Calculated properties

Formula	System	Functional	Remark	IR intensity per cell with the field normal to the surface [km/mol]
α-cristobalite SiO2(101) with 4.9 single silanols per nm²	band of the O-H stretch of weakly hydrogen-bonded OH bonded to Si (the higher in wavenumber of 2 such; one mode per cell) at the reacting site after the step Hf-O-H* + AlMe3 → Hf-O-AlMe2* + CH4 (earlier: HfCl4 binds at O-H and loses Cl as HCl, then H2O replaces the grafted group's Cl with OH, releasing HCl (three times)), 1.6 nm² cell	rev-vdW-DF2	not checked against measurements; the product may have lower forms	14